{"formula": "layer of atomic O on the Si/Ti-terminated C54-TiSi2(131) surface", "case": "axes a < b < c, 5.4 O atoms/nm²", "xc": "rev-vdW-DF2", "remark": "this method missed its lab check on pure metals", "mean adsorption energy per O atom (O taken from gaseous H2O minus H2, negative if exothermic) [eV]": -1.70}